| compound | system | theory | remark | segregation energy from a substitutional site in bulk Mo (negative if bound) [eV] |
|---|---|---|---|---|
| W at the symmetric Σ7 [-111] tilt grain boundary on the (321) plane in bcc Mo | solute swapped for a Mo atom 2.9 Å from the plane of the boundary, one per 0.93 nm² of boundary area | DFT (r2SCAN) | this method missed its lab check | 0.05 |